Compound  Symmetry  Case  Functional  Remark  Formation energy from the elements [eV per atom]
BaCaAg2As2  P-3m1  -  HSE06  -  -0.89
NiPtSe4  P1  -  PBEsol  doubtful: it includes the strain energy of another functional's geometry  -0.33
MgCdHgS3  Imm2  -  LDA  doubtful: it includes the strain energy of another functional's geometry  -0.79
TaNbRh6Co6Al2  Imm2  -  r²SCAN+rVV10  -  -0.20
La4Ag6CuNi  Fmm2  -  HSE06  doubtful: it includes the strain energy of another functional's geometry  -0.25
YGaO3  R-3c  -  rSCAN  -  -2.96
Ti4W4Co4Ni3Pt  Immm  -  r²SCAN  -  -0.07
BaUSi2O8  Cmcm  -  MACE-MPA-0 (machine-learned potential)  -  -3.17
In2BP3  I-4m2  -  r²SCAN+D3(BJ)  doubtful: it includes the strain energy of another functional's geometry  -0.04
CrRu5Al4  P4/mmm  -  SevenNet-l3i5 (machine-learned potential)  -  -0.57
LaSc2In3  P4/mmm  -  r²SCAN+SOC  -  -0.57
La4GeSb  P21/m  -  r²SCAN+SOC  -  -0.85
HfZr3S8  P2/m  sheet, 1 layer  HSE06+D3(BJ)  doubtful: it includes the strain energy of another functional's geometry  -1.73
BaAu2SnSe2S2  C2  -  HSE06  -  -0.83
Nb2Mo3Se10  Cm  sheet, 1L  MACE-MPA-0 (machine-learned potential)  doubtful: it includes the strain energy of another functional's geometry  -0.76
Au7Cu2  P-62m  -  r²SCAN+D3(BJ)  -  0.02